First-principles data

Crystal	Case	Method	Remark	Binding energy (positive if bound) relative to 4 free H atoms (Fermi level at mid-gap of Si0.75Ge0.25) [eV]	Binding energy (positive if bound) relative to 4 free H atoms (Fermi level at the CBM of Si0.75Ge0.25) [eV]
Si vacancy with added 4 H near the interface of pseudomorphic Si0.75Ge0.25 on Si(001)	within Si$_{0.75}$Ge$_{0.25}$, 3.4 Å from interface no. 1	HSE06	one site in one model; not checked against measurements	11.71	10.80